First-principles data

formula  symmetry  case  method  result
MgCd3O4  P-43m  -1.5% uniaxial strain along [110]  MACE-MPA-0+D3(BJ) (machine-learned potential)  minimum optical phonon frequency ω_min at the Γ point (imaginary modes negative) 70.58 1/cm
TiNiGe  Pnma  +1.5% biaxial strain in the (001) plane  r2SCAN  minimum optical phonon frequency ω_min at the Γ point (imaginary modes negative) 105.2 1/cm
BaNiP2Rh  I-4m2  -  MACE-MPA-0 (machine-learned potential)  minimum optical phonon frequency ω_min at the Γ point (imaginary modes negative) 68.85 1/cm
InO3Sc  R32  -  r2SCAN  minimum optical phonon frequency ω_min at the Γ point (imaginary modes negative) 161.7 1/cm; orientation-averaged phonon thermal conductivity at 300 K 10.59 W m-1 K-1; phonon thermal conductivity κ_ph in the plane normal to c at 300 K 10.65 W m-1 K-1; lattice thermal conductivity κ_L along c at 300 K 10.45 W m-1 K-1; mean κ_lat of the monoisotopic crystal at T = 300 K 10.59 W m-1 K-1